First-principles data

amorphous InGaZnO4, O atom (of a hydroxyl; neighbours In at 2.15 Å (which has 6 O), In at 2.25 Å (6 O), In at 2.51 Å (6 O); H at 0.991 Å; 0.99 Å from the defect) at interstitial H (charge +1; as a hydroxyl; nearest metals In at 2.5 Å, In at 2.7 Å, Ga at 2.7 Å, Ga at 2.9 Å and In at 3.1 Å), 1 eV broadening, energy scale calibrated to ZnO's measured peak by r2SCAN with half a core hole (remark: such values missed their lab check; a learned potential made the glass) => onset of the O K-edge absorption (where the cross-section reaches 0.25 Mb) 533.42 eV, centroid of the O K-edge absorption (over 528 to 548 eV) 539.60 eV, peak energy of the O K-edge absorption (1st of 2 peaks) 535.2 eV, peak energy of the O K-edge absorption (2nd of 2 peaks) 540.4 eV